First-principles data

| Formula | Space group | Method | Result |
|---|---|---|---|
| monoclinic LiAg2VO4 | No. 13 | r2SCAN | density 5.17 g/cm³; energy above competing phases 36 meV/atom; cohesive energy 4.58 eV/atom |
| Ba3BiAs | Cmcm | r2SCAN+rVV10 | calculated band gap 0.4 eV |
| hexagonal Y2ScBi2Te(10-10) slab | No. 194 | r2SCAN | work function 3.6 eV |
| orthorhombic TaPtCu | No. 62 | r2SCAN | volume 15 Å³ per atom |